First-principles data

According to DFT-PBE, a N substitutional on O (site 2 of 2) in SnZnSc2O6 in R3, #146 (16.7% N doping) has a total magnetization of the cell of 1 μ_B and a maximum atom-resolved spin moment of 0.600 μ_B. At the DFT-PBEsol level, ZnMg2O3(10-10) surface in P-3m1, #164 (7.8 Å thick film) (remark: doubtful: the gap is so narrow that the bands may be crossed or inverted) shows a calculated electronic band gap of 0.13 eV.